MgNi₂P₂ [I4/mmm, #139], Mn dopant on a Ni site (Mn_Ni), 1 in every 10 substituted by SCAN+rVV10 → density of states within about 0.4 eV of the Fermi level 0.428 states/eV per atom
BaSrPd₂Ga₂ [P3̄m1, #164], Sn dopant on a Ga site (Sn_Ga), 1 in every 8 substituted by HSE06 → density of states within about 0.4 eV of the Fermi level 0.600 states/eV per atom
ScFeCo₂Sb₂ [Pmn2₁, #31], Rh dopant on a Co site (Rh_Co) (next to 1 Fe, 4 Sb and 3 Sc), 1 in every 8 substituted by PBEsol → density of states within about 0.4 eV of the Fermi level 0.526 states/eV per atom, spin polarisation near the Fermi level 32.37 %, net spin moment of the cell 12 μB, largest spin moment on one atom 2.755 μB
Ti2Mo2S7Te [P3m1], Zr substituting for Ti (3-fold site), 1 in 8 by LDA → density of states within about 0.4 eV of the Fermi level 0.376 states/eV per atom, spin polarisation near the Fermi level 7.26 %, net spin moment of the cell 2.046 μB, largest spin moment on one atom 0.519 μB
Zr3AlC2 MAX phase [P63/mmc] by AM05 → density of states within about 0.4 eV of the Fermi level 0.319 states/eV per atom
Fe₁₃Co₃ [P4/mmm, #123], neutral Co vacancy (V_Co) (site 1 of 3), 32 atoms/cell by r2SCAN → density of states within about 0.4 eV of the Fermi level 0.604 states/eV per atom, spin polarisation near the Fermi level -53.77 %, net spin moment of the cell 78.15 μB, largest spin moment on one atom 2.922 μB
La₃Rh₉B₂Ge [P3̄m1, #164] by r2SCAN-L → density of states within about 0.4 eV of the Fermi level 0.579 states/eV per atom
NiCu₇ [P2/m, #10] by r2SCAN → density of states within about 0.4 eV of the Fermi level 0.421 states/eV per atom
Zr4Bi3 [I-43d] by rMS-RPBEl → density of states within about 0.4 eV of the Fermi level 0.775 states/eV per atom
CuAg [Pmma, #51] by HSE06 → density of states within about 0.4 eV of the Fermi level 0.239 states/eV per atom
Ti₅In₃ [P6₃/mcm, #193], neutral N interstitial (Nᵢ), 32 atoms/cell by r2SCAN → density of states within about 0.4 eV of the Fermi level 1.036 states/eV per atom
Au₅In₆Sb₄ [P1, #1], neutral In on the Au site (In_Au) (site 4 of 5), 30 atoms/cell by HSE12s → density of states within about 0.4 eV of the Fermi level 0.319 states/eV per atom
Lu4Se3S [Pm-3m] by r2SCAN → density of states within about 0.4 eV of the Fermi level 0.454 states/eV per atom
Nb₃WSi₂C₆ [P3m1, #156], neutral Si vacancy (V_Si) (site 1 of 2), 36 atoms/cell by SOGGA11 → density of states within about 0.4 eV of the Fermi level 0.454 states/eV per atom
Pt3Al [P4/mbm], Mn substituting for Al, 1 in 8 by r2SCAN → density of states within about 0.4 eV of the Fermi level 0.557 states/eV per atom, spin polarisation near the Fermi level 3.62 %, net spin moment of the cell 5.021 μB, largest spin moment on one atom 4.170 μB
NiSiP₂ [P3m1, #156], Sn dopant on a Si site (Sn_Si), 25% Sn substitution by HISS → density of states within about 0.4 eV of the Fermi level 0.216 states/eV per atom
In₄N₃P [P3m1, #156], Ga dopant on an In site (Ga_In) (site 2 of 4), 1 in every 16 substituted by HSEsol → density of states within about 0.4 eV of the Fermi level 0.064 states/eV per atom
PdNiCuIn₂ [P3m1, #156], Ag dopant on a Pd site (Ag_Pd) (next to 4 Cu, 4 In and 3 Ni), 16.7% Ag substitution by mBEEF → density of states within about 0.4 eV of the Fermi level 0.464 states/eV per atom
ZrMoN₂ [R3̄, #148] by r2SCAN → density of states within about 0.4 eV of the Fermi level 0.305 states/eV per atom
Sc₂NbSi₂ [P4/mbm, #127] by HSE06 → density of states within about 0.4 eV of the Fermi level 0.560 states/eV per atom
Mo₁₂Sn₃Pb [Fm3̄, #202] by PBEsol → density of states within about 0.4 eV of the Fermi level 0.581 states/eV per atom, energy of mixing from Mo3Sn and Mo3Pb in the Pm-3n structure -0.340 meV/atom
HfPt9Sn2 [P4/mmm], Au substituting for Pt (site 3 of 4), 1 in 36 by PBEsol → density of states within about 0.4 eV of the Fermi level 0.281 states/eV per atom
CaHf3N4 [P63/mmc], Na substituting for Ca, 1 in 6 by r2SCAN+SOC → density of states within about 0.4 eV of the Fermi level 0.217 states/eV per atom
La₆IrP₂Se₃ [P1̄, #2], neutral H interstitial (Hᵢ), 36 atoms/cell by r2SCAN+SOC → density of states within about 0.4 eV of the Fermi level 0.479 states/eV per atom